1. CdMn7In16O32 [C2]: r2SCAN+U (remark: the magnetic order is undecided) largest atomic moment 4.23 μB, magnetisation 0.08 T, lead of parallel spins over the best other order -13 meV per magnetic atom